DFT results

crystal	system	theory	remark	Fermi contact hyperfine coupling a_iso of ¹⁷O [MHz]	anisotropic part b of the ¹⁷O hyperfine interaction (A∥ = a_iso + 2b) [MHz]	eQV_zz/h at the ¹⁷O nucleus [MHz]	Voronoi spin population of the atom [electrons]
low quartz (SiO2)	As_Si-Al_Si complex, charge -1, spin 1/2, about C1 symmetry, nucleus: O with 1 As at 1.69 Å and 1 Al at 1.75 Å, 1.69 Å from the atom with the most spin	DD-PBE0 on HSE06 geometries	this charge is never the stable one	-15.9	-11.4	-8.11	0.056